{"compound": "MoF6 adsorbate on the Ti-terminated face of bare TiN(111)", "system": "molecular adsorption, coverage 1.08 nm⁻²", "method": "rev-vdW-DF2", "remark": "the same calculation in r2SCAN+rVV10 missed its lab check; at best metastable, as a reacted form is lower in r2SCAN+rVV10", "adsorption energy (negative if bound) [eV]": -3.97}
{"compound": "SiH4 adsorbed on Ni-terminated δ-Ni2Si(100) (axes b < a < c) precovered with 5.7 Cl per nm²", "system": "in-plane cell area 1.05 nm²", "method": "optB88-vdW//rev-vdW-DF2", "remark": "the same calculation in rev-vdW-DF2 missed its lab check on clean surfaces", "adsorption energy E_ads (negative = bound) [eV]": -1.32, "coverage-induced change in adsorption energy from the clean surface (positive if weaker) [eV]": 0.23}
{"compound": "iPrOH adsorbed on hydroxylated bixbyite In2O3(111), with 3.4 bridging OH per nm²", "system": "molecular adsorption, coverage 0.56 nm⁻²", "method": "ωB97M-V//r2SCAN+rVV10", "remark": "not checked against measurements", "adsorption energy (negative if bound) [eV]": -1.28}
{"compound": "CH3CH2OH adsorbed on Cl-precovered Ir(111) with 7.8 Cl atoms per nm²", "system": "in-plane cell area 1.03 nm²", "method": "r2SCAN+rVV10//rev-vdW-DF2", "remark": "the same calculation in rev-vdW-DF2 missed its lab check on clean surfaces; the layer rearranges into a higher form than its reference, and a lower one may exist; the search may have missed a lower arrangement of the layer", "adsorption energy E_ads (negative = bound) [eV]": -0.92, "coverage-induced change in adsorption energy from the clean surface (positive if weaker) [eV]": 0.08}
{"compound": "acetic acid adsorbed on amorphous Si3N4 with 4.3 F and 4.3 NH per nm²", "system": "molecular adsorption, coverage 0.86 nm⁻²", "method": "RPBE-D3//r2SCAN+rVV10", "remark": "not checked against measurements; one small patch, and a learned potential made the glass; the surface is metastable, as it has a lower form; at best metastable, as a reacted form is lower in r2SCAN+rVV10", "adsorption energy (negative if bound) [eV]": -0.70}
{"compound": "Ru(acac)2(CO)2 adsorbed on Ru(0001) precovered with 5.0 CH3 per nm²", "system": "1.59 nm² cell, acac: acetylacetonate", "method": "r2SCAN+rVV10//rev-vdW-DF2", "remark": "the same calculation in rev-vdW-DF2 missed its lab check on clean surfaces", "adsorption energy E_ads (negative = bound) [eV]": -2.04, "coverage-induced change in adsorption energy from the clean surface (positive if weaker) [eV]": 1.66}
{"compound": "NH3 adsorbed on Rh(211) precovered with 1.7 acac per nm²", "system": "1.78 nm² cell, acac: acetylacetonate", "method": "RPBE//rev-vdW-DF2", "remark": "the same calculation in rev-vdW-DF2 missed its lab check on clean surfaces", "adsorption energy E_ads (negative = bound) [eV]": -0.80}
{"compound": "H2/Si(111):Cl, with each top-layer Si bonded to a single Cl", "system": "molecular adsorption, coverage 0.87 nm⁻²", "method": "r2SCAN+rVV10", "remark": "not checked against measurements", "adsorption energy (negative if bound) [eV]": -0.03}